Simulation summary

ScBr₃, substitutional Se impurity at the Br site in a sheet, 16.7% Se-doped / DFT-LDA (remark: doubtful) / ionization energy: 6.62 eV
CuGeO₃ [C2/m], nanosheet, 2 monolayers / r2SCAN+D3(BJ) (remark: not the ground state) / ionization energy: 6.90 eV
Ge [P4₂/mnm], (110) surface, slab thickness 9.2 Å, H-passivated / HSE / ionization energy: 5.55 eV
ordered Cs₀.₅Li₀.₅I [P4/nmm], (100) surface, 11.0 Å thick film / HISS / ionization energy: 6.80 eV
Cs₂HfCl₄Br₂ [C2/m], (110) surface, 12.7 Å thick film / HSE / ionization energy: 6.85 eV
Ca₂Cu₂PAs [P-6m2], (11-20) surface, 8.1 Å thick film / r²SCAN / ionization energy: 3.79 eV
Bi2Te2Se [P21/m], (010) surface, 4.3 Å film / TM / ionization energy: 5.32 eV
Rb₂TeBr₄I₂ [I4/m], (101) surface, 19.1 Å thick film / GGA-PBEsol / ionization energy: 5.86 eV
MgBe2Zn2S5 [R3m], (11-20) surface, 5.5 Å film / N12-SX / ionization energy: 6.74 eV
Cs₂PdBi₂ [Cmcm], (010) surface, 15.1 Å thick film / HSE12 / ionization energy: 2.69 eV
Sc₂SbAsSTe₅, nanosheet / r²SCAN (remark: doubtful) / ionization energy: 5.08 eV
Cs₂NaVO₄ [P2₁/m], (010) surface, 6.1 Å thick film / HSE / ionization energy: 5.52 eV
AgF2 [I4/mcm], (100) surface, 8.3 Å film / HISS+SOC / ionization energy: 8.57 eV
YBiV2O8 [I-4m2], (100) surface, 3.6 Å film / SOGGA / ionization energy: 6.95 eV
SbGaS₂Te [Cc], (010) surface, 18.6 Å thick film / N12 / ionization energy: 5.11 eV
Ga₂BiSbO₈ [Cmmm], (010) surface, 10.0 Å thick film / PBEsol+D3(BJ) / ionization energy: 7.52 eV
ZnSb₂ [P2₁/c], (001) surface, 4.3 Å thick film / r²SCAN / ionization energy: 5.10 eV
Ba₂OHI [C2/m], (100) surface, 6.1 Å thick film / r2SCAN+D3(BJ)-ATM / ionization energy: 5.24 eV
ordered Mg₀.₇₅Zn₀.₂₅O [Imm2], (100) surface, 8.7 Å thick film / HSE / ionization energy: 6.08 eV
AgInTiS₃ [Cmcm], (010) surface, 15.1 Å thick film / r²SCAN / ionization energy: 4.43 eV
Sr₂In₂O₅ [C2/m], (100) surface, 4.8 Å thick film / GGA-PBEsol / ionization energy: 4.01 eV
barite-type TlO₄Cl, (001) surface, 7.5 Å thick film / GGA-PBEsol / ionization energy: 7.41 eV
CaSn₂Te₃ [P-3m1], (11-20) surface, 4.5 Å thick film / SOGGA / ionization energy: 4.90 eV
Mg₂Cd₃S₃Te₂ [R3m], (11-20) surface, 4.3 Å thick film / sX-LDA / ionization energy: 6.56 eV
Zn3SSe2 [I-4m2], (100) surface, 3.9 Å film / HISS+SOC / ionization energy: 6.74 eV
NpSeO₅, nanosheet / LDA+U / ionization energy: 7.60 eV
Ba₂SrS₃ [P-3m1], (10-10) surface, 3.8 Å thick film / r²SCAN / ionization energy: 3.56 eV
NaLiTe [Pnma], (010) surface, 11.4 Å thick film / r²SCAN / ionization energy: 4.86 eV
Ra₂CaSeO₆ [Fm-3m], (110) surface, 8.8 Å thick film / r²SCAN / ionization energy: 5.07 eV
InB₂P₂As [P3m1], (11-20) surface, 5.2 Å thick film / r²SCAN / ionization energy: 4.58 eV
Mo₃S₂Se₄, neutral missing Mo atom (next to 1 S and 5 Se) in a sheet, supercell size: 27 atoms / HISS (remark: doubtful) / ionization energy: 5.67 eV
SrCa5S6 [C2/m], (010) surface, 6.0 Å film / vdW-DF3-opt1 / ionization energy: 4.25 eV